DFT results

Q: What does DFT-r2SCAN give for an ordered alloy formed by replacing 1 out of every 8 As atoms with Si in GaAs (space group F-43m) (electrically neutral F-43m cell of Ga8As7Si, shear loading along [11-2] on (111), fully relaxed apart from the imposed shear)?
A: The true shear stress at a shear strain of 42% is 6.08 GPa.

Q: What does RPBE give for InP (space group P63mc) (WZ, (10-10)[-12-10] shear loading, other σij = 0)?
A: The true shear stress at a shear strain of 1.4% is 0.42 GPa, the true shear stress at a shear strain of 3.5% is 1.05 GPa, the true shear stress at a shear strain of 7% is 2.06 GPa, the true shear stress at a shear strain of 10.5% is 2.97 GPa, the true shear stress at a shear strain of 14% is 3.77 GPa and the true shear stress at a shear strain of 17.5% is 4.39 GPa.